Simulation summary

Calculations on the recoil ejection of V from the surface of clean VN(100) (0.67 nm² slab at 0 K, V launched at 8.125 eV along the outward normal from 0.33 Å below the top atom, 5 bonds to substrate N, single run) with r2SCAN molecular dynamics yield a strongest attractive force pulling the vanadium atom back towards the surface of 3.91 eV/Å, a displacement of V along the outward surface normal at the maximum restoring force of 1.68 Å, a polar emission angle as the V comes clear of the surface of 7 °, a lateral KE of the ejected V as it comes clear of 0.01 eV, a kinetic energy E_k of the slab as the vanadium atom comes free of the surface of 0.57 eV and a max atomic displacement (slab atoms, at the time of V escape) of 0.24 Å.
With rev-vdW-DF2, we obtain for a parallel bilayer of GaSe-type AlSe on HfSe2 in AbC CaaC stacking (stacking sequence read from the bottom up, capital letters denote anions, lattice-matched by strain) (remark: not checked against measurements; sensitive to the choice of valence shells) an energy relative to AbC AbbA stacking of 76.06 meV per unit cell and a perpendicular distance between facing atomic planes of neighbouring layers of 3.735 Å.
Calculations on a single Pb atom adsorbed on a free-standing 1H-MoS2 monolayer containing one substitutional Nb at one Mo site (activated state for permeation through the membrane) with r2SCAN+rVV10 yield an atom–sheet distance, measured from the sheet's mid-plane of 0.00 Å, a Bader charge of Pb of 0.63 e, a Hirshfeld spin population of Pb, N↑ − N↓ of 0.03 Bohr magnetons, a total magnetic moment of 1 Bohr magnetons, a nearest-neighbour Pb–S distance of 2.44 Å and a nearest-neighbour Pb–Mo distance of 2.46 Å.
Calculations on the reaction of HF and H3O⁺ in water with SiH2(SiH3)-H that breaks its Si-H bond (a cluster representing silicon) (direct reaction with 1 M pre-associated etchant without forming an adduct, 3 extra explicit solvent waters) with r2SCAN-D4/SMD//B3LYP-D4 (remark: this method missed its lab check) yield a ΔG of the reactant complex vs. separated reactants (25 °C) of 32.0 kJ/mol, a ΔG‡ vs. separated reactants (Si–F formation, Si–H cleavage, 3 H transfers, 25 °C) of 88.2 kJ/mol and a free energy of the product complex with respect to the isolated reactants at 25 °C of -33.9 kJ/mol.
With r2SCAN meta-GGA, we obtain for the oxygen-vacancy–hydrogen complex near the interface of m-HfO2(001) grown on a-SiO2 (2.5 Å from interface 1 in m-HfO2) (remark: one site in one model; a nearby site is lower; a lower state of another sort isn't counted; not checked against measurements) a binding energy (positive if bound) relative to interstitial H 4.7 Å into the monoclinic HfO2 (Fermi level at mid-gap of monoclinic HfO2) of 1.31 eV.
Calculations on polar orthorhombic (Pca21) ZrO2 with Ca on 6.25% of the cation sites and W on 6.25% of the cation sites (stress-free, one quasi-random Zr28Ca2W2O64 cell, uniform polarization reversal with oxygen crossing the cation planes, through Pbcm) with r2SCAN meta-GGA (remark: not checked against measurements) yield a polarization switching barrier of 130.1 meV per formula unit, a relative energy of the reversed state (initial state = 0, dopants not redistributed) of 0.7 meV per formula unit and a ½ΔP on switching, c-axis component of 69.2 μC/cm2.
Calculations on a Si dangling bond (backed by two Si and one Ge) near the interface of SiO2 on Si0.5Ge0.5(001) strained to Si (0.8 Å into the Si0.5Ge0.5 from interface 2, total charge 0, reaction: Si-H + H′2 → Si-H′ + HH′) with r2SCAN meta-GGA (remark: one path at one site in one model; the same calculation in HSE06 missed its lab check) yield an E_a,fwd of 2.34 eV, a back-reaction barrier, E_b,rev of 1.96 eV and an energy of reaction (final minus initial state) of 0.38 eV.
With r2SCAN+rVV10 with PBEsol's Born charges and ε∞, we obtain for perovskite-type NaTaO3 (single-domain (001) thin film, +2% in-plane biaxial strain, P1 structure, pseudocubic notation with a ≤ b, 0 K, strain held fixed) (remark: this method missed its lab check; the cell is polar, so this may be a frozen ferroelectric's response; its force constants are noisier than usual; the soft mode is very sensitive to the pseudopotentials) a minimum principal static relative permittivity of 67.7, a middle principal value of the diagonalised static permittivity tensor of 123 and a largest principal component of the total (electronic + ionic) static dielectric tensor of 760.